First-principles data

amorphous antimony-tellurium-selenium (36 at.% Sb, 31 at.% Te and 33 at.% Se) was studied in r2SCAN+rVV10 (remark: a learned potential made the glass), where its static dielectric constant equals 35.8.